Calculated properties

With DFT (r2SCAN), we obtain for a neutral N monovacancy (site 1 of 4) in tetragonal Ta3Cr5N4 (P4mm) (48 atoms per supercell, pure elements as reference) (remark: doubtful) a formation energy of 2.7 eV.
With DFT (PBEsol), we obtain for a neutral Ta monovacancy (site 2 of 2) in tetragonal HfTa3C4 (I4/mmm) (32 atoms per supercell, pure elements as reference) a formation energy of 5.4 eV.
With hybrid DFT (HSE06), we obtain for a neutral Sb vacancy in Al7As5Sb2 (I-4m2) (28-atom cell, from the pure elements) (remark: doubtful: it includes the strain energy of another functional's geometry) a formation energy of 3.8 eV.
With DFT (r2SCAN), we obtain for neutral interstitial O in trigonal Li2CrO2F (P-3m1) (24 atoms per supercell, pure elements as reference) (remark: not the ground state) a formation energy of 2.6 eV.
With PET-OMat-S (machine-learned potential), we obtain for a neutral Y monovacancy in monoclinic Mg8YZn4 (C2/m) (52 atoms per supercell, pure elements as reference) a formation energy of 1.8 eV.
Calculations on neutral Cu in an interstitial position in monoclinic CaSe2O5 (C2/c) (32 atoms per supercell, pure elements as reference) with mBEEF (remark: doubtful: it includes the strain energy of another functional's geometry) yield a formation energy of 1.9 eV.
Calculations on a neutral Se-on-S antisite (site 3 of 3) in Sn4S3SeTe4 (P3m1) (36-atom cell, from the pure elements) with rVV10 yield a formation energy of 0.1 eV.
With SevenNet-0 (machine-learned potential), we obtain for a neutral Ga-on-As antisite in NaGaAs (C2/m) (36-atom cell, from the pure elements) a formation energy of 1.1 eV.
Calculations on a neutral Hf vacancy (site 3 of 4) in Hf3TiC2N2 (C2/m) (48-atom cell, from the pure elements) with DFT (PBEsol) yield a formation energy of 3.3 eV.
With PET-OMat-S (machine-learned potential), we obtain for a neutral N interstitial in CaAu10Cu2 (P-1) (26-atom cell, from the pure elements) a formation energy of 2.2 eV.
Calculations on a neutral Sn monovacancy in tetragonal SrAg6Sn2 (P4/mmm) (36 atoms per supercell, pure elements as reference) with hybrid DFT (HSE06) (remark: doubtful: it includes the strain energy of another functional's geometry) yield a formation energy of 1.2 eV.
With hybrid DFT (HSE06), we obtain for a neutral Zn vacancy (site 3 of 3) in ZnO (R3m) (24-atom cell, O-rich) (remark: doubtful: it includes the strain energy of another functional's geometry) a formation energy of 3.7 eV.
With SevenNet-l3i5 (machine-learned potential), we obtain for neutral Re on the Mo site in orthorhombic Mo2VReTe8 (Imm2) (24 atoms per supercell, pure elements as reference) (remark: doubtful: it includes the strain energy of another functional's geometry) a formation energy of 1.1 eV.
Calculations on neutral Al on the Sc site in rhombohedral YSc2AlN4 (R-3m) (32 atoms per supercell, pure elements as reference) with PET-OMAD-S (machine-learned potential) yield a formation energy of 2.2 eV.
Calculations on neutral Cd on the Pb site in trigonal Pb2CdS3 (P-3m1) (24 atoms per supercell, pure elements as reference) with PET-OMat-S (machine-learned potential) yield a formation energy of 0.3 eV.
With MACE-MPA-0 (machine-learned potential), we obtain for neutral interstitial Ba in rhombohedral BaIrZnIn (R3m) (32 atoms per supercell, pure elements as reference) a formation energy of 1.3 eV.
With vdW-DF2, we obtain for a neutral Ba vacancy in BaSrAl4 (F-43m) (24-atom cell, from the pure elements) a formation energy of 1.2 eV.
Calculations on a neutral In vacancy (next to 1 As and 3 P) in In4P3As (Pmm2) (32-atom cell, from the pure elements) with BEEF-vdW (remark: doubtful: it includes the strain energy of another functional's geometry) yield a formation energy of 3.7 eV.
With hybrid DFT (HSE06), we obtain for a neutral N vacancy (site 2 of 4) in In3N2P (P3m1) (36-atom cell, from the pure elements) (remark: doubtful: it includes the strain energy of another functional's geometry) a formation energy of 1.1 eV.
Calculations on neutral Sb on the As site (site 2 of 3) in trigonal In5AlAs3Sb3 (P3m1) (36 atoms per supercell, pure elements as reference) with PET-OMat-S (machine-learned potential) yield a formation energy of 0.2 eV.
With DFT (PBEsol), we obtain for neutral interstitial Hf in tetragonal HfZrSn2S8 (I-4m2) (24 atoms per supercell, pure elements as reference) a formation energy of -1.6 eV.
Calculations on a neutral Co monovacancy (site 2 of 2) in rhombohedral SrCo4O8 (R-3m) (26 atoms per supercell, pure elements as reference) with AM05 (remark: doubtful: it includes the strain energy of another functional's geometry) yield a formation energy of 4.9 eV.
Calculations on a neutral K monovacancy (site 2 of 2) in orthorhombic K4Ag2SbBi (Amm2) (32 atoms per supercell, pure elements as reference) with MS1 (remark: doubtful: it includes the strain energy of another functional's geometry) yield a formation energy of 1.6 eV.
With rVV10, we obtain for a neutral Te monovacancy (site 1 of 4) in trigonal TiMo2Se2Te4 (P3m1) (36 atoms per supercell, pure elements as reference) a formation energy of 2.5 eV.